First-principles data

GaAl$_{2}$PAs$_{2}$ in P3m1, No. 156, biaxially strained by +2.25% in the (0001) plane; GGA-PBE (remark: without LO-TO splitting); maximum zone-center phonon frequency (no LO-TO splitting): 414 1/cm